Simulation summary

compound  space group  system  method  E_f [eV/atom]  experiment
Mg3As2Cl12  P3  -  r²SCAN+rVV10  -1.59  -
TlTa(BO3)2  P-3  -  r²SCAN  -2.48  -
NaNb3O8 (sodium triniobate)  Pm-3m  -  r²SCAN  -2.52  -
lithium tungsten oxide-IV  C2/c  -  PBE  -2.23  Li2WO4 (R-3): formation enthalpy = -1603 kJ/mol, or -2.373 eV/atom
calcium rhenium boride (CaReB3)  P21/m  -  r²SCAN  -0.41  -
titanium nickel silicide (Ti3NiSi8)  Amm2  -  r²SCAN  -0.46  -
calcium germanide (Ca5Ge3)  I4/mcm  -  r²SCAN  -0.73  -
lead fluoride (PbF3)  R-3m  -  r²SCAN  -2.26  -
intermetallic LiEuBi  Pnma  -  r²SCAN+rVV10  -0.97  -
scandium tantalum nitride (Sc3Ta2N4)  P-3m1  -  r²SCAN  -1.82  -
lithium bismuth telluride (LiBiTe2)  R-3m  -  r²SCAN+rVV10  -0.60  -
rubidium gold arsenide (RbAu2As)  I41/amd  -  r²SCAN  -0.37  -
niobium oxide (Nb7O8)  Cmmm  -  r²SCAN  -2.33  -
YbCuSb  P63/mmc  no spin  r²SCAN  -0.78  -
titanium vanadium phosphide (TiVP)  P-62m  -  r²SCAN  -1.11  -
intermetallic HfAuGa  F-43m  -  r²SCAN  -0.58  -
MnCuAs (copper manganese arsenide)  P-62m  -  r²SCAN  -0.23  -
GdCl2 (gadolinium(II) chloride)  P2/c  -  r²SCAN+rVV10  -2.30  -
sodium palladium oxide (Na2PdO3)  C2/m  -  r²SCAN+rVV10  -1.29  -
BeZrF6  Fm-3m  -  PBE  -3.43  -
intermetallic Ti2Be17  R-3m  -  r²SCAN  -0.21  -
PbTa2O6 (lead metatantalate)  P-31m  -  HSE06  -2.59  -
Gd2C3  I-43d  -  r²SCAN  -0.34  -
Li2MoNF5  P-1  -  r²SCAN  -2.57  -